Calculations on Si3GeO8 in P2 with PBEsol yield a harmonic mean of the directional hole effective masses of 1.029 mₑ and an alloy formation enthalpy from the Pbcn parent compounds GeO₂ and SiO₂ of 12.54 meV per atom.
With r2SCAN+D3(BJ)-ATM, we obtain for Mg3ZnSnSiO8 in R3m (remark: doubtful) a harmonic mean of the directional hole effective masses of 1.913 mₑ.
With PBE, we obtain for InAlScN₃ in Cc, no. 9 a harmonic mean of the directional hole effective masses of 1.067 mₑ and an alloy formation enthalpy from the Cc parent compounds ScIn₂N₃ and ScAl₂N₃ of 25.03 meV per atom.
With AM05+U, we obtain for SnMnSrBaO₆ in P3m1, no. 156 a harmonic mean of the directional hole effective masses of 2.053 mₑ and a maximum local spin moment of 3.139 Bohr magnetons.
Calculations on a nanosheet of Cd₃Br₄Cl₂ in P1̄, no. 2 (1 layer) with r2SCAN+D3(BJ) (remark: doubtful) yield a harmonic mean of the directional hole effective masses of 1.442 mₑ.
Calculations on HfZrSe4 in C2/m with r2SCAN+D3(BJ) yield a harmonic mean of the directional hole effective masses of 0.324 mₑ.
With LDA, we obtain for Mo₂S₃Te in Cm, no. 8 a harmonic mean of the directional hole effective masses of 0.999 mₑ.
With PBE, we obtain for Ga₂Al₂ScYN₆ in Pmm2, no. 25 a harmonic mean of the directional hole effective masses of 0.483 mₑ.
With optB88-vdW, we obtain for HfZr2SnO8 in P-1 a harmonic mean of the directional hole effective masses of 1.869 mₑ.
With PBE+D3(BJ), we obtain for AlB₃P₂As₂ in R3m, no. 160 a harmonic mean of the directional hole effective masses of 0.350 mₑ.
Calculations on Ga₄TeS₃Se₂ in P1, no. 1 with PBE (remark: doubtful) yield a harmonic mean of the directional hole effective masses of 0.387 mₑ.
With r2SCAN+D3(BJ), we obtain for cubic SnBaO₃ in Pm3̄m, no. 221 (remark: doubtful) a harmonic mean of the directional hole effective masses of 1.017 mₑ.
With PBEsol, we obtain for BiFe₄V₄As₃ in P4̄3m, no. 215 (remark: doubtful: the gap is so narrow that the bands may be inverted) a harmonic mean of the directional hole effective masses of 1.171 mₑ.
Calculations on a nanosheet of β-ZrNCl (3 layers) with r²SCAN yield a harmonic mean of the directional hole effective masses of 1.195 mₑ.
Calculations on Rb2CdICl3 in Immm with PBEsol yield a harmonic mean of the directional hole effective masses of 0.609 mₑ.
Calculations on a nanosheet of BiTeI in P6₃mc, no. 186 (4 layers) with r2SCAN+D4 yield a harmonic mean of the directional hole effective masses of 0.952 mₑ.
Calculations on TiZr₂HfSO₇ in C2, no. 5 with WC (remark: doubtful) yield a harmonic mean of the directional hole effective masses of 1.270 mₑ.
Calculations on GaInSSe in R3m, no. 160 with PBE+D3(BJ) yield a harmonic mean of the directional hole effective masses of 0.282 mₑ, a Hill shear modulus of 18.33 GPa, a polycrystalline Young's modulus (Hill) of 45.60 GPa, an elastic stiffness coefficient c11 of 79.87 GPa and an elastic stiffness coefficient c12 of 23.04 GPa.
With r²SCAN, we obtain for HgCd₂SSe₂ in Imm2, no. 44 a harmonic mean of the directional hole effective masses of 0.167 mₑ.
With LDA, we obtain for BaPbTiSnO6 in F-43m (remark: doubtful) a harmonic mean of the directional hole effective masses of 1.617 mₑ.
Calculations on GaAl₂In₃N₆ in P31m, no. 157 with PBE yield a harmonic mean of the directional hole effective masses of 0.317 mₑ, a Hill shear modulus of 73.20 GPa, a polycrystalline Young's modulus (Hill) of 188.3 GPa, a maximum phonon frequency at Γ (simulation cell) of 682.7 1/cm, an alloy formation enthalpy from the P3m1 parent compounds InGaN₂ and InAlN₂ of -1.527 meV per atom and an isotropic Poisson ratio (VRH) of 0.286.
Calculations on LiInTe2 in P3m1 with r²SCAN yield a harmonic mean of the directional hole effective masses of 0.453 mₑ.
Calculations on ZrHfBaCaO₆ in Pm, no. 6 with PBEsol (remark: doubtful) yield a harmonic mean of the directional hole effective masses of 2.149 mₑ.
With PBE, we obtain for Ga₂Al₂ZnCdO₈ in C2/m, no. 12 (remark: doubtful) a harmonic mean of the directional hole effective masses of 1.566 mₑ.
Calculations on AlIn₃Sc₄N₈ in Cm, no. 8 with PBEsol yield a harmonic mean of the directional hole effective masses of 0.492 mₑ.
With LDA, we obtain for a nanosheet of Ge₂SSe in P2₁/m, no. 11 (3 layers) a harmonic mean of the directional hole effective masses of 0.705 mₑ.
With PBEsol, we obtain for Au₂Na₅KO₂ in I4/mmm, no. 139 (remark: doubtful) a harmonic mean of the directional hole effective masses of 1.221 mₑ.
Calculations on Al₄YN₅ in I4/m, no. 87 with PBEsol yield a harmonic mean of the directional hole effective masses of 0.463 mₑ.
Calculations on TiSnSi2O8 in P3 with PBE yield a harmonic mean of the directional hole effective masses of 1.518 mₑ and a maximum phonon frequency at Γ (simulation cell) of 1136 1/cm.
With TPSS, we obtain for Al₅Ga₃Sb₇As in P1, no. 1 a harmonic mean of the directional hole effective masses of 0.116 mₑ.
Calculations on a sheet of Bi3SbTe6 in Cm (3 layers) with r2SCAN+D4 yield a harmonic mean of the directional hole effective masses of 0.455 mₑ.
With PBE+D3(BJ), we obtain for Sn₃S₄Se₂ in C2/m, no. 12 (remark: doubtful) a harmonic mean of the directional hole effective masses of 0.610 mₑ.